First-principles data

1. tetragonal TiAlN2 [I4_1/amd], chlorine trapped by the aluminum vacancy: PBEsol on rescaled r2SCAN geometries (remark: not checked against measurements; the small cell strains the interstitial, raising its energy; the lone vacancy reconstructs, with one Ti atom moved from its own site to a site of Al) log10 of the vacancies per host atom needed to trap half of the Cl (100 °C) -22.8, log10 of the vacancies per host atom needed to trap half of the Cl (400 °C) -12.5, log10 of the vacancies per host atom needed to trap half of the Cl (800 °C) -7.6